DFT results

Compound & Symmetry & Case & Theory & Remark & Result \\
\hline
4H-carborundum & P63mc & Ti on the Si site neighboring antisite Si on the C sublattice, 4H polytype, charge -1, Cs but nearly C3v symmetry, atom: the defect's Si, with 3 Si and 1 Ti as neighbours & HSE06 at r2SCAN's lattice & - & ωE (stiffest axis, all other atoms clamped) 476 1/cm \\
α-quartz silicon(IV) oxide & - & N on the O site neighboring Ge on the Si site, charge +1, C1 symmetry, atom: the defect's N, with 1 Si and 1 Ge as neighbours & DFT (r2SCAN) & - & ωE (stiffest axis, all other atoms clamped) 780 1/cm; single-atom vibrational frequency along the axis of intermediate stiffness with all other atoms frozen 337 1/cm; Einstein-oscillator wavenumber ν̃_E for one atom vibrating along its axis of smallest force constant in an otherwise rigid lattice 274 1/cm \\
diamond cubic Si & Fd-3m & C on Si's site next to interstitial Cr, charge 0, Cs symmetry, atom: the defect's C, with 3 Si and 1 Cr as neighbours & DFT (r2SCAN) & further local modes may be missing & ωE (stiffest axis, all other atoms clamped) 678 1/cm; single-atom vibrational frequency along the axis of intermediate stiffness with all other atoms frozen 580 1/cm; Einstein-oscillator wavenumber ν̃_E for one atom vibrating along its axis of smallest force constant in an otherwise rigid lattice 385 1/cm \\
monoclinic hafnium(IV) oxide & - & N in an interstitial position neighboring F on the O site, charge 0, at a 3-fold site of O, C1 symmetry, atom: the defect's N, with 1 O and 3 Hf as neighbours & DFT (r2SCAN) & - & ωE (stiffest axis, all other atoms clamped) 779 1/cm; single-atom vibrational frequency along the axis of intermediate stiffness with all other atoms frozen 610 1/cm; Einstein-oscillator wavenumber ν̃_E for one atom vibrating along its axis of smallest force constant in an otherwise rigid lattice 467 1/cm \\